Computed values

With HSE06 on r2SCAN+rVV10 geometries, we obtain for a 4-layer stack of MoS2 in AbA BcB CaC BcB stacking (sites lettered from the bottom, anions in capitals) (remark: not checked against measurements) a mean electrostatic potential at layer 2's atoms minus layer 1's (from the bottom) of -43.1 mV, a mean electrostatic potential at layer 3's atoms minus layer 2's (from the bottom) of -50.4 mV and a mean electrostatic potential at layer 4's atoms minus layer 3's (from the bottom) of 42.1 mV.

Calculations on one Ar atom in H-containing amorphous SiBCN (8 at.% H, simulated as Si28B24N54C8H10) (at one cell's bottleneck, in a ring of 8 Si, 3 B and 11 N atoms, centred 1.98 Å from the nearest atom of the undisturbed glass, closest contact Ar to H 2.27 Å) with r2SCAN+rVV10 (remark: the glass is a bond-switching model) yield a length of the hop over the barrier of 5.4 Å, a largest net move of an atom of the glass in the hop over the barrier of 0.3 Å, a barrier of that single hop from its shallower side (at coarser settings) of 1.39 eV and a barrier of that single hop from its deeper side (at coarser settings) of 1.78 eV.